Within r2SCAN, a Zn atom (neighbours O at 1.89, 1.94 and 1.98 Å; H at 1.67 Å; nearest metal Zn at 2.99 Å; 1.67 Å from the defect) at an O vacancy holding one H (charge -1; as H on metal; the missing O was bonded to 3 In and 1 Zn; nearest metals Zn at 1.8 Å, In at 2.2 Å, In at 2.7 Å, In at 2.8 Å and In at 3.4 Å) in amorphous In-Ga-Zn oxide (In:Ga:Zn = 2:1:1) (remark: such values missed their lab check; a learned potential made the glass; it may ionize in a larger cell; metals trap two of the electrons, and in HSE06 such forms are almost never as stable as charge +1) is found to have a nuclear quadrupole coupling constant C_Q of ⁶⁷Zn of 13.9 MHz and an asymmetry ηQ of the quadrupole coupling tensor of 0.64.